HfPd6Ga (P4/mmm, No. 123)
functional: DFT-r2SCAN
volume-normalized absorption cross section of a small nanosphere in water (400–700 nm): 9.9 μm²/μm³
volume-normalized absorption cross section of a small nanosphere in water (700–1350 nm): 3.3 μm²/μm³

La2IrAl3 (P6_3/mmc, No. 194)
functional: DFT-r2SCAN
density of states at the Fermi energy including spin-orbit interaction: 0.52 per eV per atom
cohesive energy per atom with spin-orbit coupling (SOC): 4.86 eV per atom

Pu2O2Te (I4/mmm)
functional: DFT-r2SCAN
saturation magnetisation μ_0M_s: 1.15 T
spin polarization at EF: 100 %

ErZnGa (P6_3/mmc, No. 194)
functional: DFT-r2SCAN
real part of the dielectric constant at a wavelength of 633 nm: -6.3
imaginary part of the relative permittivity at 633 nm: 14

Li3Mg2RuO6 (C2/m, No. 12)
functional: DFT-r2SCAN
4d-projected electron count per Ru site in the occupied bands: 5.6
VBM-referenced center of mass of the occupied Ru 4d partial DOS: -4.21 eV
2p-projected electron count per O site in the occupied bands: 5.2
VBM-referenced center of mass of the occupied O 2p partial DOS: -2.67 eV

Gd2UN4 (Pbam)
functional: r2SCAN shifted to the HSE06 gap
calculated absorption threshold measured from the band-gap energy: 0.43 eV
photon energy hν at the 10 per micron onset of direct absorption: 3.08 eV
direct contribution to the absorption coefficient at 589 nm: 0.00 per μm
theoretical maximum power conversion efficiency of a 0.5 μm thick solar cell from direct absorption: 5.9 %

Fe2PtO6 (Pnnm, No. 58)
functional: r2SCAN+U
magnitude of the Fe spin magnetic moment with spin-orbit coupling: 3.65 μB

Ca3Pd5Ga2 (P4/mbm, No. 127)
functional: DFT-r2SCAN
hyperbolic window width: 0.00 eV
average interband dielectric loss factor ε″ over the 800–2500 nm band: 39

ordered CdTe0.5S0.5 (I-42d, No. 122)
functional: r2SCAN+rVV10
CBM effective mass: 0.12 m_e

LiSr3SbO6 (R-3c)
functional: DFT-r2SCAN
G: 53.5 GPa
modulus of elasticity in tension: 136 GPa
negative ratio of transverse to axial strain: 0.27
calculated density: 5.23 g/cm3
bulk modulus −V(∂P/∂V): 98.9 GPa
universal anisotropic index: 0.23

Sr2RhZn2 (C2/m, No. 12)
functional: DFT-r2SCAN
density of electronic states at εF: 0.44 per eV per atom

PtAl2Br4Cl4 (C2/m)
functional: r2SCAN+rVV10 shifted to the HSE06 gap
zero-frequency electronic refractive index: 1.82
optical permittivity ε_opt: 3.33
refractive index at 589 nm: 1.87
optical birefringence (λ → ∞): 0.222
birefringence (λ = 589 nm): 0.253
Vd: 28

YVFe10Co (Imm2)
functional: DFT-r2SCAN
orbital-resolved DOS at EF for Y 4d (eV⁻¹ per Y atom): 0.24
orbital-resolved DOS at EF for V 3d (eV⁻¹ per V atom): 0.44
orbital-resolved DOS at EF for Fe 3d (eV⁻¹ per Fe atom): 0.39
orbital-resolved DOS at EF for Co 3d (eV⁻¹ per Co atom): 0.38

SrEr2O4 (Pnma, No. 62)
functional: DFT-HSE06
remark: 4f levels left out
calculated band gap Eg: 5.3 eV

KNa2BiBr6 (R3, No. 146)
functional: r2SCAN+rVV10
unsigned quadrupole coupling constant (QCC) of Bi: 19.4 MHz
max. NQR freq. (Bi): 3.23 MHz

Au2SnP2 (Cmcm, No. 63)
functional: DFT-r2SCAN
volume: 21 Å³ per atom

monoclinic Cr3Se4
functional: DFT-r2SCAN
net magnetization: 1.4 Bohr magnetons per atom

BaAgCuS2 (Cmme, No. 67)
functional: DFT-r2SCAN
electron effective mass mn* (density of states): 1.2 m_e
CB effective density of states at 300 K: 3.2e+19 cm⁻³
energy offset of the second conduction band from the first: 0.48 eV
effective hole mass: 0.76 m_e
hole DOS mass mdh: 0.81 m_e
effective density of states in the valence band at 300 K: 1.8e+19 cm⁻³

Nb4Rh (R-3m, No. 166)
functional: DFT-r2SCAN
volume-normalized absorption cross section of a small nanosphere in water (400–700 nm): 11 μm²/μm³
volume-normalized absorption cross section of a small nanosphere in water (700–1350 nm): 2.5 μm²/μm³

V2CrRh5 (Pbam)
functional: DFT-r2SCAN
net magnetization: 0.0 Bohr magnetons per atom

AuIn6Bi2 (P2/m, No. 10)
functional: r2SCAN+rVV10
unscreened plasma energy of the conduction electrons: 4.44 eV
smallest eigenvalue of the unscreened plasma frequency tensor: 3.59 eV
lowest bulk plasmon energy: 11.02 eV
localized surface plasmon resonance quality factor −ε1/ε2 at 633 nm: 0.46
solar absorptance αs (opaque): 31 %
light transmittance τv of a 10 nm layer: 15 %

K3NpO4(O2) (P21/c)
functional: DFT-r2SCAN
volume: 17 Å³ per atom

Ba2Mg6Au3 (P-62m, No. 189)
functional: DFT-r2SCAN
C11: 57.9 GPa
C12: 30.3 GPa
C13: 32.8 GPa
C33: 51.0 GPa
C44: 13.6 GPa

Ca4P2Te (Fd-3m, No. 227)
functional: r2SCAN + spin-orbit coupling
spin splitting of the valence band: 0.00 meV
spin-splitting parameter α of the valence band: 0.00 eV Å
conduction-band spin splitting Δc: 0.00 meV
SOC-induced spin-splitting parameter α (conduction band): 0.00 eV Å

alpha-Pb3V2O8
functional: DFT-r2SCAN
C44: 20.9 GPa
C55: 25.9 GPa
C66: 21.1 GPa
C15: 10.0 GPa
C25: -5.0 GPa
C35: -20.7 GPa

Nb2Ga3Ge (C2/m, No. 12)
functional: DFT-r2SCAN
4d-projected electron count per Nb site in the occupied bands: 4.4
occupied Nb 4d band centre relative to EF: -2.30 eV
4s-projected electron count per Ga site in the occupied bands: 1.0
occupied Ga 4s band centre relative to EF: -6.35 eV
4p-projected electron count per Ga site in the occupied bands: 2.0
occupied Ga 4p band centre relative to EF: -3.49 eV

La3Rh8Au (R-3m, No. 166)
functional: DFT-r2SCAN
mean Bader basin volume V_Bader of La: 20.1 Å³
mean Bader basin volume V_Bader of Rh: 17.5 Å³
mean Bader basin volume V_Bader of Au: 21.1 Å³

HgGe2Br4 (Cm, No. 8)
functional: DFT-HSE06
calculated band gap Eg: 2.4 eV

CaSn5 (Cmmm, No. 65)
functional: DFT-r2SCAN
imaginary part of the interband dielectric function at 0.5 eV: 158
imaginary part of the interband dielectric function at 0.75 eV: 101
imaginary part of the interband dielectric function at 1 eV: 58
imaginary part of the interband dielectric function at 1.25 eV: 46
imaginary part of the interband dielectric function at 1.5 eV: 33
imaginary part of the interband dielectric function at 2 eV: 19

BaBi2Nb2O9 (Cmc2_1, No. 36)
functional: DFT-r2SCAN
valence-band separation Ev1 − Ev2: 0.00 eV

HfFeP (Pnma, No. 62)
functional: DFT-r2SCAN
mean Bader charge on hafnium atoms: 1.54 e
mean Bader charge on iron atoms: 0.05 e
mean Bader charge on phosphorus atoms: -1.60 e

Au5GeBi (P4/mmm)
functional: DFT-r2SCAN
volume: 21 Å³ per atom